Calculated properties

Ca$_{8}$In$_{2}$O$_{11}$ [P$\bar{1}$] was studied in r2SCAN, where its magnetic moment equals 0.00 μB/atom.